DFT results

1. tetragonal aluminium thiophosphate (space group P-42c, tetragonal), scheme: MBD-FI, parts: chains: HSE06+MBD-FI interchain E_b (HSE06+MBD-FI) 82 meV/Å